Ba2Pt8Ge (space group Amm2); r²SCAN; reflectance (450 nm) 54 %; reflectance (550 nm) 57 %; reflectance (633 nm) 59 %; reflectance (650 nm) 59 %